Simulation summary

Compound & Symmetry & Case & Theory & Remark & Result \\
\hline
perovskite-structured KNbO$_3$ & - & (111) film at +2% biaxial strain, space group Cm & r2SCAN+rVV10 & not checked against measurements & mean bond length of K 2.852 Å; shortest bond of K 2.735 Å; effective coordination number of K 11.7; largest displacement of K from its ideal site 0.13 Å; mean bond length of Nb 1.963 Å; shortest bond of Nb 1.888 Å \\
α-MoO$_3$ & - & Ar$_{\mathrm{i}}$ & DD-RSH-CAM & the guest may have taken a host atom's site & distance from the Ar atom to its nearest neighbour, Mo (charge -1) 2.61 Å \\
cubic Y$_2$O$_3$ & Ia$\bar{3}$ & (Si$_{\mathrm{Y}}$–Ca$_{\mathrm{Y}}$) defect complex, charge 0, C1 symmetry, local vibrational mode: the 2nd highest of 4, mainly a stretch of O-Si & PBEsol at r2SCAN's lattice & its lab check passed, but had no case like this & harmonic wavenumber 740 cm-1 \\
θ-Al2O3 & C2/m & N on O's site next to interstitial H, charge 0, at a 3-fold site of O, Cs symmetry, local vibrational mode: the 2nd highest of 2, a bend or wag of H across its bond to N & HSE06 at r2SCAN's lattice & may lie within the host's longitudinal optical band & harmonic wavenumber 1010 cm-1 \\
aqueous-phase reaction of HF plus H$_3$O⁺ with the aluminum silicate model cluster Al(OH)$_2$(H$_2$O)–OSi(OH)$_3$ that breaks the Al–O bond & - & 3 further explicit waters, etchant at 1 mol/L, its parts already together, a path on which the metal first binds the new group & PBE0-D3(BJ)/SMD//B3LYP-D4 & this method missed its lab check; includes the metal's uptake of water; the metal may hold too few waters; forms with a further bridge, which can be much lower, were left out & Gibbs energy of the reactant complex relative to the separated reactants (25 °C) -54.1 kJ/mol; Gibbs energy of the third transition state relative to the separated reactants (Al-O breaks, 25 °C) -26.1 kJ/mol \\
LaF$_3$(0001) facet & - & ligand transfer F* + AlH(CH3)2 → H* + AlF(CH3)2, which hands H to a top La atom (originally bonded to 9 F), 1.33 nm² cell & HSE06-D3(BJ)//r2SCAN+rVV10 & not checked against measurements; a ligand lies under the surface in that form & reaction energy (from the separated reactants to the separated products, in the surface's lowest form found) 0.23 eV \\
clean germanium (100) surface with p(2×2) dimer buckling & - & band of the antisymmetric C-H stretch of CH3 bonded to Si (6 modes per cell) at the reacting site after the step SiMe3(NMe2) → SiMe3* + NMe2*, 1.3 nm² cell & DFT-PBEsol & not checked against measurements; the product may have lower forms; rough, from few k-points & infrared intensity (per cell, summed over both in-plane directions) 22 km/mol \\
zinc-blende InP & - & (Se$_{\mathrm{P}}$–Be$_{\mathrm{In}}$) defect complex, charge 0, atom: Be with 3 P at 2.21 Å and 1 Se at 2.47 Å, part of the defect & HSE06 ΔSCF on r2SCAN geometries & such values missed their lab check, which had only other elements; one k-point can split like atoms by about 0.3 eV & core-level Be 1s binding-energy shift (relative to Be on In's site at charge -1) 0.67 eV \\
cell of 16 TiO$_2$ units in the α-PbO$_2$ structure with 1 Ti exchanged for In and 1 O for Cl & - & lowest arrangement found, stress-free & HSE06 on r2SCAN+rVV10 geometries & the same calculation in r2SCAN+rVV10 missed its lab check; the rutile cell can't hold a distortion that may lower it; these methods wrongly put other TiO2 phases below rutile; the α-PbO2-type cell's phonons weren't tested & energy relative to the rutile phase 13.7 meV per formula unit \\
amorphous In2O3 & - & O atom (bonded to 4 In; to 3 In without the defect; 2.65 Å from the defect) at interstitial H (charge -1; as H on metal; nearest metals In at 1.8 Å, In at 2.0 Å, In at 2.9 Å, In at 3.1 Å and In at 3.1 Å) & DFT (r2SCAN) & such values missed their lab check; a learned potential made the glass; usually not the lowest form at this charge; includes a lasting rearrangement of the glass & quadrupole coupling C_Q of ¹⁷O 1.96 MHz; field-gradient asymmetry η 0.70 \\
elementary step CH$_3$NC(CH$_3$)NCH$_2$* → CH$_3$NC(CH$_3$)NCH* + H* at the Al/Ru-terminated (110) surface of RuAl & - & - & rev-vdW-DF2 & this method missed its lab check & activation barrier from the adsorbed reactant 0.07 eV; energy of the transition state relative to the gas-phase reactant -3.07 eV \\
the reaction SiH3CH3* → SiH2CH3* + H* on Si-terminated MnP-type RhSi(011) (axes b < a < c) precovered with 8.8 CH3 per nm² & - & 1.58 nm² cell & harmonic transition-state theory on r2SCAN+rVV10//rev-vdW-DF2 & the same calculation in rev-vdW-DF2 missed its lab check on clean surfaces' barriers; the layer has a lower arrangement that the search missed; the barrier may be too high, as the path starts above the reactants' lowest state; counts from the reactant's rearranged layer; the top may be too high, as its layer is in a higher form than the reactant's; the search may have missed a lower arrangement of the layer & log10 of the reaction probability per collision from the gas (300 °C, if the layer doesn't block it) -13.7 \\
TiAlN2 & I41/amd & interstitial P, P takes a site of N and pushes that atom out, under 1 bar of P2, if no compound forms & PBEsol on rescaled r2SCAN geometries & not checked against measurements; the small cell strains the interstitial, raising its energy & log10 of the solubility in P atoms per host atom (100 °C) -90.6; log10 of the solubility in P atoms per host atom (400 °C) -52.4; log10 of the solubility in P atoms per host atom (800 °C) -34.7 \\
substrate-free HfO$_2$ film 6 cation layers thick, cut parallel to the (101) plane of the tetragonal P42/nmc crystal & - & indexed on a 3.6 × 3.6 × 5.2 Å cell, with 2 H2O taken up on each face, doped with 1 Si for Hf per 45 Å² cell, dopants in the outermost cation layer at the face with the lower vacuum level before doping & LDA on r2SCAN+rVV10 geometries & not checked against measurements; includes the doped film's leaving its phase & solution energy (taking up α-cristobalite and giving off monoclinic HfO2) 0.274 eV per Si \\
reaction ZrCp2Cl2* → Zr(cyclo[CCHCHCHCH])CpCl2* + H* on Si-terminated ZrSi2(021) (axes c < a < b) & - & - & harmonic transition-state theory on RPBE//rev-vdW-DF2 & the barrier may be far too high, as the path may not begin at the reactant's lowest pose & log10 of the backward rate constant in s⁻¹ (300 °C, per site at unit coverages) -4.5; log10 of the reaction probability per collision from the gas (300 °C) -22.4 \\
a-SiO$_2$ (4.1 OH/nm²) & - & Ti atom (in Br2Ti; bonded to 2 Br, and to 2 O of the surface) of the adsorbed product of the step O-H* + O-TiBr3* → (O)2TiBr2* + HBr (earlier: TiBr4 binds at O-H and loses Br as HBr), coverage 0.69 per nm² & r2SCAN ΔSCF on r2SCAN+rVV10 geometries & its lab check passed, but had no case like this; one small patch, and a learned potential made the glass; the surface is metastable, as it has a lower form; its calibration, in a metal, may not carry over; the product may have lower forms; less sure for a transition metal in a compound & core-level Ti 2p3/2 binding energy (from the vacuum level of the adsorbate-free surface, calibrated to one measured line) 463.75 eV \\
A-type La$_2$O$_3$ & - & (Zr$_{\mathrm{La}}$–F$_{\mathrm{O}}$) defect complex, charge +1, spin 1/2, on the O site with 6 La at a mean 2.73 Å, about C1 symmetry, nucleus: F with 5 La at 2.62 to 2.92 Å and 2 O at 2.95 to 3.00 Å, part of the defect, 3.32 Å from the atom with the most spin & hybrid DFT (HSE06) & in a test radical the isotropic part was over 25% off the all-electron value & principal ¹⁹F hyperfine value (smallest in size) 9.52 MHz; principal ¹⁹F hyperfine value (middle in size) 9.66 MHz; principal ¹⁹F hyperfine value (largest in size) 16.0 MHz; core-polarization part of the isotropic ¹⁹F hyperfine coupling -0.82 MHz \\
homogeneous gas reaction in which Ir(CH$_2$CHCH$_2$)(CO)$_2$ oxidatively adds CH$_3$OH to afford IrH(CH$_2$CHCH$_2$)(CH$_3$O)(CO)$_2$ & - & - & ωB97X-D3(BJ) & - & reaction entropy at 298 K and 1 bar -177.3 J/(mol K); zero-point contribution to the reaction enthalpy 2.2 kJ/mol \\
the reaction Ru(Me-amd)2(CO)2* → Ru(CH3NC(CH3)NCH2)(Me-amd)(CO)2* + H* on Ru(0001) precovered with 23.9 B per nm² & - & 1.59 nm² cell, Me-amd: N,N'-dimethylacetamidinate & harmonic transition-state theory on optB88-vdW//rev-vdW-DF2 & the same calculation in rev-vdW-DF2 missed its lab check on clean surfaces' barriers; the saddle has no imaginary mode on a rigid slab; the surface itself rearranges; the search may have missed a lower arrangement of the layer; may be too fast, as any rise to the separated fragments isn't counted & log10 of the reaction probability per collision from the gas (300 °C) 0.0 \\
monoclinic HfO$_2$ & - & (Ti$_{\mathrm{Hf}}$–C$_{\mathrm{O}}$) defect complex, charge -1, spin 1/2, on the O site with 4 Hf at a mean 2.20 Å, about C1 symmetry, nucleus: Hf with 6 O at 2.03 to 2.26 Å and 1 C at 2.34 Å, 2.34 Å from the atom with the most spin & hybrid DFT (HSE06) & hardly checked against measurements for such a metal; this charge is never the stable one; the isotropic part lacks core polarization & isotropic ¹⁷⁷Hf hyperfine coupling a 103 MHz; axial ¹⁷⁷Hf hyperfine coupling b (A∥ = a + 2b) 13.7 MHz \\
hydrogenated amorphous carbon with 36 atomic percent hydrogen (simulated as C$_{96}$H$_{54}$) & - & reaction C=C + HCl → C(Cl)-CH of one molecule with one C=C bond, at one 1.32 Å bond picked as typical, with the attacked C bonded to 3 C, and the double bond's other C to 3 C at angles of 116° and 126° to the bond & PBE0-D3(BJ) on r2SCAN+rVV10 geometries & the same calculation in r2SCAN+rVV10 missed its lab check on reaction energies; the glass is a bond-switching model & reaction energy (from the free gas and the empty glass, negative if favourable) 1.54 eV \\
layered hexagonal (held flat) AlN with Mg on 12.5% of the cation sites and Zr on 12.5% of the cation sites, with the dopants confined to every second basal plane & - & stress-free, Al36Mg6Zr6N48 cell & DFT (r2SCAN) & not checked against measurements & lattice constant a 3.392 Å; lattice constant c 4.279 Å \\
HCOOH(ads) → COOH(ads) + H(ads) on Mo(321) at an I precoverage of 5.4 nm⁻² & - & 1.11 nm² cell & harmonic transition-state theory on optB88-vdW//rev-vdW-DF2 & the same calculation in rev-vdW-DF2 missed its lab check on clean surfaces' barriers; the layer rearranges into a higher form than its reference, and a lower one may exist; any barrier to entering the layer is left out; no saddle, as the path falls straight to the products & log10 of the reaction probability per collision from the gas (300 °C, if the layer doesn't block it) -2.4 \\
near-interface N_O in an a-HfO$_2$/a-InGaZn$_4$O$_7$ stack & - & 0.5 Å into the amorphous InGaZn4O7 from interface 1 & TASK & one site in one model; a metastable level in HSE06; the glass itself may hold the carrier; the defect moves or rebonds away from this site; the same calculation in HSE06 missed its lab check & transition level above valence band of amorphous InGaZn4O7 (+4/+3) 0.46 eV \\